With r²SCAN, we obtain for PtGeSi (space group F-43m, cubic) a B0 of 145 GPa.

With r²SCAN, we obtain for Ni12In10SnBi3 (space group R3m) a B0 of 61 GPa.